Crystal, System, Method, Remark, d_min(Mn-Ru) at the Mn solute [Å], d_min(Mn-Al) at the Mn solute [Å], Bader charge of the manganese solute [e], Hirshfeld magnetic moment on the Mn solute atom [μ_B], Site volume of the Mn solute from Voronoi tessellation [Å³]
Mn substituting for Al at the coincidence interface of RuAl(110) with Ti(0001), "most stable site, one solute atom per 1.26 nm², matched at 10:18 surface cells, rotated by 5.3°, Ti strained by -2.2% and -4.2%", r2SCAN, "an idealized interface, with no sites tried inside the Ti; a lower structure may exist; a lower, rearranged form isn't counted", 2.57, 2.85, 0.70, 3.15, 13.5